Computed values

crystal, case, functional, remark, "core-level O 1s binding energy (from the vacuum level of the adsorbate-free surface, calibrated to one measured line) [eV]", core-level O 1s binding-energy shift (relative to the substrate's own line) [eV]
α-cristobalite SiO2(101) with 2.4 OSiMe3 and 2.4 OH per nm², "O atom (in a molecule with no bond to the surface; bonded to H and C; donating an H bond to O) of intact adsorbed HCOOH, coverage 0.61 per nm²", HSE06 ΔSCF on r2SCAN+rVV10 geometries, "its lab check passed, but had no case like this; one of several forms of this termination; at best metastable, as a reacted form is lower", 538.87, 1.64
"hydroxylated monoclinic HfO2(-111), with 2.3 terminal OH and 2.3 bridging OH per nm²", "O atom (in CH3O3S; bonded to S, and to Hf of the surface; one of 2 alike) of the adsorbed product of the step OH* + MeSO3H → O3SMe* + H2O, coverage 0.76 per nm²", PBEsol ΔSCF on r2SCAN+rVV10 geometries, "its lab check passed, but had no case like this; the product may have lower forms", 537.46, 2.11